Calculated properties

When ordered Mg₀.₈Zn₀.₂O (I4/m, tetragonal) (ε_biax = +1.5% in the (100) plane, all other strains zero) is calculated with PET-MAD-S 1.6 (machine-learned potential), the strain energy is 4.983 meV per atom and the mean biaxial stress (tension positive) is 5.494 GPa.

When the rubidium aluminum hydride Rb₂AlH₅ (P4/mmm, tetragonal) (constrained to the Cs₂AlH₅ lattice) is calculated with PET-OMAD-S (machine-learned potential), the lowest optical phonon frequency at Γ (imaginary shown as negative) is 55.04 cm^-1.

When the scandium yttrium aluminum nitride Sc₂YAl₂N₅ (R3m, rhombohedral) is calculated with HISS, the atomic volume is 10.6 Å^3/atom.

We ran BEEF-vdW on Ta₃Nb₃As₃Sb₂P (C2, monoclinic) ((001)-plane biaxial strain: -2.25%) and found that its atomic volume is 18.0 Å^3/atom.

When Rb2LiIrBr6 (P-3m1) (-1.2% biaxial strain in the (11-20) plane) is calculated with PBEsol, the calculated minimum vertical band gap is 1.580 eV.

We ran SCAN+rVV10 on BaLaSi₂Ge₂ (P-3m1, trigonal) and found that its calculated electronic band gap is 0.00 eV.

When zinc-blende gallium mononitride (P = 12 GPa) is calculated with GLLB-SC, the calculated electronic band gap is 3.44 eV. As measured, GaN (zincblende, F-43m) at ambient pressure has a band gap of 3.27 eV (direct).

When the mercury gallium selenide HgGaSe₂ (R-3m, rhombohedral) is calculated with vdW-DF-C09, the electronic density of states near the Fermi level (within about 0.2 eV) is 0.192 states/eV per atom and the Fermi-surface average of vF is 11.92 10⁵ m/s.

When TaAg2Cu3 (P4mm) (at 4 GPa) is calculated with r2SCAN, the unit-cell parameter a is 2.789 Å, the c lattice constant is 10.88 Å, the density is 11.53 g cm⁻³, the mean NN distance is 2.597 Å, the shortest Ag nearest-neighbour distance is 2.674 Å and the first-shell Ag bond distance (max.) is 3.235 Å.

We ran HSE06 on ordered Sr₂Si₀.₅Ge₀.₅O₄ (F222, orthorhombic) ([100]–[001] shear strain: +2.25%) and found that its lowest optical phonon frequency at Γ (imaginary shown as negative) is 72.39 cm^-1.

We ran PBEsol on the lithium magnesium antimonide LiMgSb (P6₃mc, hexagonal) and found that its lowest optical phonon frequency at Γ (imaginary shown as negative) is 59.26 cm^-1, its mean electronic dielectric constant ε∞ is 10.88 and its isotropically averaged refractive index n(λ → ∞) is 3.299.

When the platinum gallium phosphide Pt₅GaP (P4/mmm, tetragonal) is calculated with r2SCAN, the electronic density of states near the Fermi level (within about 0.2 eV) is 0.141 states/eV per atom.

When intermetallic Ti₃Ru (P4/mmm, tetragonal) is calculated with r2SCAN, the (ρλ)_ab is 7.565 10⁻¹⁶ Ω m², the c-axis resistivity–mean free path product is 12.49 10⁻¹⁶ Ω m² and the relative energy E_rel (reference: Immm structure) is 46.01 meV per atom.

We ran LDA on iridium(IV) oxide (P4₂/mnm, tetragonal) ([100]–[001] shear strain: +2.25%) and found that its calculated electronic band gap is 0.00 eV. Experimentally, unstrained IrO2 (rutile, P42/mnm) has a band gap of 0 eV (metallic, no gap).

When ordered Mg₀.₇₅Zn₀.₂₅Se₀.₅Te₀.₅ (Amm2, orthorhombic) is calculated with r2SCAN, the calculated electronic band gap is 1.94 eV.

When dimagnesium tricarbide (Pnnm, orthorhombic) (ε_biax = -3.6% in the (001) plane, all other strains zero) is calculated with DSH, the calculated minimum vertical band gap is 4.389 eV.

We ran PBEsol on Rb₅AgO₂Te (P4/mmm, tetragonal) and found that its atomic volume is 33.2 Å^3/atom.

When Zn4SeTe3 (R3m) is calculated with r2SCAN, the me* is 0.14 m_e.

We ran PET-OMat-S (machine-learned potential) on niobium diphosphide (C2/m, monoclinic) and found that its lowest optical phonon frequency at Γ (imaginary shown as negative) is 152.2 cm^-1.

We ran r2SCAN on intermetallic Mg₂PtZn (P6₃/mmc, hexagonal) and found that its atomic volume is 17.6 Å^3/atom.

When SmSb2O4Br (P4/mmm) is calculated with PBEsol, the E_f is -1.92 eV per atom.

We ran r2SCAN on the vanadium palladium nickel germanide VPdNi₂Ge₂ (P4mm, tetragonal) (P = 5 GPa) and found that its volume change is -2.599 %.

We ran PBEsol on ordered LiGaSe₀.₅S₀.₅Te (P1, triclinic) and found that its me* is 0.24 m_e.

When CdNiSnSe4 (I-4) is calculated with PBEsol (remark: not the ground state), the atomic volume is 25.3 Å^3/atom.

When zircon-type yttrium vanadate ([001]–[100] shear strain: +1.5%) is calculated with PBEsol, the lowest optical phonon frequency at Γ (imaginary shown as negative) is 88.61 cm^-1.

When Mo₄AlGeC₂ (P-6m2, hexagonal) is calculated with r2SCAN+SOC, the atomic volume is 13.3 Å^3/atom.

We ran r2SCAN+SOC on VSi4C5 (P3m1) and found that its electronic density of states near the Fermi level (within about 0.2 eV) is 0.120 states/eV per atom, its largest single-site spin moment (m_max) is 0.877 μB and its maximum absolute site-resolved orbital moment m_orb is 0.014 μB.

We ran HSE06 on In₃Al₃Sb₂As₄ (P3m1, trigonal) ((11-20)-plane biaxial strain: -2%) (remark: without LO-TO splitting) and found that its maximum zone-center phonon frequency (no LO-TO splitting) is 384 cm^-1.

When chromium tetraboride (Pnnm, orthorhombic) is calculated with HSE06, the electronic density of states near the Fermi level (within about 0.4 eV) is 0.068 states/eV per atom.

We ran PBEsol on the cesium iodide CsI₂ (C2/m, monoclinic) and found that its lowest optical phonon frequency at Γ (imaginary shown as negative) is 11.97 cm^-1, its mean electronic dielectric constant ε∞ is 4.610 and its isotropically averaged refractive index n(λ → ∞) is 2.147.

When gupeiite (triiron silicide) (uniaxial [110] strain of -2.4%) is calculated with HSE06 (remark: doubtful: the reference from which the result counts may be unsound), the strain energy is -48.78 meV per atom and the uniaxial tensile stress (negative in compression) is 7.359 GPa.

We ran PBEsol on indium orthoarsenate (Cmcm, orthorhombic) (remark: without LO-TO splitting) and found that its maximum zone-center phonon frequency (no LO-TO splitting) is 873 cm^-1.